Calculated properties

r2SCAN run on orthorhombic CaRbI3 (space group Pnma, no. 62) finished: ΔHf = -1.82 eV atom⁻¹
PBEsol run on ThSnSe (space group I4/mmm) finished: ΔHf = -1.26 eV atom⁻¹
r2SCAN run on cubic Os2LiSi (space group Fm-3m, no. 225) finished: ΔHf = -0.08 eV atom⁻¹
r2SCAN run on hexagonal PtBaNaH3 (space group P6_3/mmc, no. 194) finished: ΔHf = -0.55 eV atom⁻¹
r2SCAN+rVV10 run on triclinic Sn3Tl4Se5 (space group P1, no. 1) finished: ΔHf = -0.42 eV atom⁻¹
r2SCAN run on hexagonal magnesium cyanamide (space group P6_3/mmc, no. 194) finished: ΔHf = -0.75 eV atom⁻¹; vs experiment: MgCN2 (R-3m): formation enthalpy = -252.3 kJ/mol
r2SCAN+rVV10 run on LiSrN (space group P4/nmm) finished: ΔHf = -0.56 eV atom⁻¹
PBE run on tetragonal TlLi7Se2 (space group I4/mmm, no. 139) finished: ΔHf = -0.83 eV atom⁻¹
r2SCAN run on rhombohedral Ga7Ni6 (space group R-3, no. 148) finished: ΔHf = -0.38 eV atom⁻¹
PBEsol run on rhombohedral Pd5Mg3Li5Ge5 (space group R3m, no. 160) finished: ΔHf = -0.53 eV atom⁻¹
r2SCAN+D4 run on ScOCl (space group Pmmn) finished: ΔHf = -3.32 eV atom⁻¹; vs experiment: formation enthalpy = -957.3 kJ/mol (298 K)
r2SCAN+rVV10 run on monoclinic Bi3CdMg2Na3 (space group Cc, no. 9) finished: ΔHf = -0.42 eV atom⁻¹
r2SCAN run on trigonal Be2CaN2 (space group P-3m1, no. 164) finished: ΔHf = -1.18 eV atom⁻¹
r2SCAN+rVV10 run on LiMgCl3 (space group R3) finished: ΔHf = -2.18 eV atom⁻¹
r2SCAN+rVV10 run on delta-Ti3Hg (space group Pm-3m) finished: ΔHf = -0.12 eV atom⁻¹
r2SCAN run on tetragonal Pd2RhTh (space group P4_2/mmc, no. 131) finished: ΔHf = -0.90 eV atom⁻¹
r2SCAN run on hexagonal SnTi2As (space group P-6m2, no. 187) finished: ΔHf = -0.58 eV atom⁻¹
r2SCAN+rVV10 run on rhombohedral VNa3O3Se (space group R3c, no. 161) finished: ΔHf = -2.08 eV atom⁻¹
r2SCAN run on rhombohedral Nb8Li3Na5O24 (space group R-3, no. 148) finished: ΔHf = -2.75 eV atom⁻¹
r2SCAN run on orthorhombic Cd2K (space group Imma, no. 74) finished: ΔHf = -0.09 eV atom⁻¹
r2SCAN run on hexagonal lithium zinc antimonide finished: ΔHf = -0.45 eV atom⁻¹
r2SCAN+rVV10 run on orthorhombic HgICl (space group I2_12_12_1, no. 24) finished: ΔHf = -0.55 eV atom⁻¹
r2SCAN run on rhombohedral calcium zirconate (space group R3c, no. 161) finished: ΔHf = -3.58 eV atom⁻¹; vs experiment: CaZrO3 (Pnma): formation enthalpy = -3.6625 eV/atom (298 K)
r2SCAN run on rhombohedral SrHfB2O6 (space group R-3, no. 148) finished: ΔHf = -3.20 eV atom⁻¹